{"formula": "SnAg2CaGe", "sg": "Cmcm, #63", "xc": "r²SCAN", "mean distance from Sn to its 5 nearest neighbours [Å]": 2.739}
{"formula": "Sn5Ag6Ca3Si", "sg": "Fmm2, #42", "xc": "r²SCAN", "mean distance from Sn to its 5 nearest neighbours [Å]": 2.765}